DFT results

Formula; Case; Theory; Remark; Result
amorphous SiO2 film surface with an areal OH density of 4.1/nm²; "reaction Ru(tmm)(CO)3 → Ru(tmm)(CO)2* + CO (Ru(tmm)(CO)3 = tricarbonyl(trimethylenemethane)ruthenium) at a full inhibitor layer of trimethoxy(phenyl)silane (bound by SiPh(OMe)3 + H* → SiC8H11O2* + CH4O; 2.1 per nm²), A = 1.45 nm², P = 10 Pa"; transition-state theory on r2SCAN+rVV10; "not checked against measurements; one patch of a glass that a learned potential made; the slab has a lower form; with estimated vibrations"; "log₁₀ of the net reaction rate per surface site (s⁻¹) at 150 °C, side reactions ignored -23.0; log₁₀ of the net reaction rate per surface site (s⁻¹) at 250 °C, side reactions ignored -19.0; log₁₀ of the net reaction rate per surface site (s⁻¹) at 350 °C, side reactions ignored -16.2"
amorphous Si3N4 with 4.3 NH2 and 4.3 NH per 100 Å² of surface; "reaction Mo(CO)6 → MoC6O6(NH2)* (in which the surface's Si-N bond parts, with what it took from the surface in brackets) at a full inhibitor layer of 2,2,6,6-tetramethyl-3,5-heptanedione (enol) (bound by Hthd + NH2* → C11H19O2* + NH3; 1.7 per nm²), less one molecule per cell,, A = 1.16 nm², P = 10 Pa"; transition-state theory on HSE06-D3(BJ)//r2SCAN+rVV10; "not checked against measurements; its edge-sharing tetrahedra may be unusually reactive; one patch of a glass that a learned potential made; the product can fall back, so it assumes a further step that takes 1 s; the reference layer relaxed to a lower form; the slab has a lower form; with estimated vibrations"; "log₁₀ of the net reaction rate per surface site (s⁻¹) at 150 °C, side reactions ignored -11.3; log₁₀ of the net reaction rate per surface site (s⁻¹) at 250 °C, side reactions ignored -9.2; log₁₀ of the net reaction rate per surface site (s⁻¹) at 350 °C, side reactions ignored -8.6"
clean Ru(0001); "reaction HfCp(NMe2)3 → Hf(C5H5)(NMe2)2* + NMe2* (HfCp(NMe2)3 = (cyclopentadienyl)tris(dimethylamido)hafnium) at a full inhibitor layer of butanethiol (bound by BuSH → C4H9S* + ½ H2; 5.7 per nm²), A = 1.57 nm², P = 10 Pa"; transition-state theory on rev-vdW-DF2//r2SCAN+rVV10; "not checked against measurements; a surface atom is drawn up, over an unknown barrier; from a constrained structure, not a true saddle; the final products' energy is unknown; the inhibitors move aside, over an unknown barrier; with estimated vibrations"; "log₁₀ of the net reaction rate per surface site (s⁻¹) at 150 °C, side reactions ignored -100.8; log₁₀ of the net reaction rate per surface site (s⁻¹) at 250 °C, side reactions ignored -82.9; log₁₀ of the net reaction rate per surface site (s⁻¹) at 350 °C, side reactions ignored -70.7"
clean W(110); "reaction MoCl5 → MoCl4* + Cl* at a full inhibitor layer of benzenethiol (bound by PhSH → C6H5* + S* + ½ H2; 2.0 per nm²), less one molecule per cell,, A = 1.48 nm², P = 10 Pa"; transition-state theory on optB88-vdW//r2SCAN+rVV10; "not checked against measurements; from a constrained structure, not a true saddle; with estimated vibrations"; "log₁₀ of the net reaction rate per surface site (s⁻¹) at 250 °C, side reactions ignored 4.1; log₁₀ of the net reaction rate per surface site (s⁻¹) at 400 °C, side reactions ignored 4.1; log₁₀ of the net reaction rate per surface site (s⁻¹) at 550 °C, side reactions ignored 4.0"